Computed values

## orthorhombic Co₂NiGe₃(010) slab [Cmmm, #65]
DFT-r2SCAN results
surface energy γ: 1.45 J m⁻²

## CrFe2 [P-3m1], (02-21) surface
DFT-r2SCAN results
surface energy γ: 2.49 J m⁻²

## monoclinic BBO (BaB₂O₄) [C2/c, #15], (001)-oriented surface
r²SCAN+rVV10 results
surface energy γ: 0.37 J m⁻²

## cubic HgAl₂O₄(100) slab [Fd-3m, #227]
DFT-r2SCAN results
remark: may be polar
surface energy γ: 1.31 J m⁻²

## cubic Mg₃Cu₂(211) slab [P4₁32, #213]
DFT-r2SCAN results
surface energy γ: 1.07 J m⁻²

## hexagonal AlTaN₂(0001) slab [P6₃/mmc, #194]
DFT-r2SCAN results
surface energy γ: 3.09 J m⁻²

## C14 Laves phase KAu2 [P63/mmc], (10-10) surface
DFT-r2SCAN results
surface energy γ: 0.43 J m⁻²

## ZnH(OH) [Pnma], (001) surface
DFT-r2SCAN results
surface energy γ: 0.23 J m⁻²

## Ba4Hf3Nb4O15 [P4/mmm], (001) surface
DFT-r2SCAN results
surface energy γ: 1.11 J m⁻²

## tetragonal Fe₃AlSi₂(102) slab [P4/mmm, #123], spin-restricted
DFT-r2SCAN results
surface energy γ: 2.76 J m⁻²

## Ag2Ga2Te3S [C2], (20-1) surface
r²SCAN+rVV10 results
surface energy γ: 0.47 J m⁻²

## tetragonal Na₄Cu₆Mg₂As₄S₁₃(100) slab [I-42m, #121]
DFT-r2SCAN results
surface energy γ: 0.34 J m⁻²

## trigonal Mn₂Co₁₂Ir₁₂B(10-11) slab [P3, #143]
DFT-r2SCAN results
surface energy γ: 2.35 J m⁻²

## monoclinic Ta₈W₇Au₆(001) slab [C2/m, #12]
DFT-r2SCAN results
surface energy γ: 1.12 J m⁻²

## trigonal PbSiC₂(11-20) slab [P3m1, #156]
DFT-PBEsol results
surface energy γ: 1.09 J m⁻²

## PdTeO4 [Cmmm], (111) surface
DFT-r2SCAN results
surface energy γ: 0.57 J m⁻²

## orthorhombic La₂BC(010) slab [Cmcm, #63]
DFT-r2SCAN results
surface energy γ: 0.41 J m⁻²

## L10 PtZn [P4/mmm], (101) surface
DFT-r2SCAN results
surface energy γ: 1.47 J m⁻²

## tetragonal ThPt₁₂(110) slab [I4/mmm, #139]
DFT-PBEsol results
surface energy γ: 1.60 J m⁻²

## Ba2Pd3Ag8Cd6 [R-3m], (02-21) surface
DFT-r2SCAN results
surface energy γ: 0.81 J m⁻²

## orthorhombic MnFe₂B(110) slab [Pnma, #62]
DFT-r2SCAN results
surface energy γ: 2.54 J m⁻²

## cubic Sc₂CoGa(111) slab [Fm-3m, #225]
DFT-r2SCAN results
surface energy γ: 1.73 J m⁻²

## BiTi6S13Cl [R3], (0001) surface
r²SCAN+rVV10 results
surface energy γ: 0.18 J m⁻²

## monoclinic CsLiCu₂Si₄O₁₂(001) slab [C2/m, #12]
r²SCAN+U results
remark: may be polar
surface energy γ: 0.72 J m⁻²